Simulation summary

crystal	space group	method	result
Sr3Rh2O7	I4/mmm	DFT-r2SCAN	small-sphere absorption in water over the 400–700 nm range 19 μm²/μm³; small-sphere absorption in water over the 700–1350 nm range 15 μm²/μm³
orthorhombic In6 Ti5	Immm	DFT-r2SCAN	bulk modulus B 84 GPa
orthorhombic C2 Li2	Immm	DFT-r2SCAN	average volume of lithium atoms by Bader partitioning 3.4 Å^3; average volume of carbon atoms by Bader partitioning 19.9 Å^3
tetragonal ordered Zr0.5Ti0.5Au2	P4/mmm	DFT-r2SCAN	V/N 17.9 Å³ per atom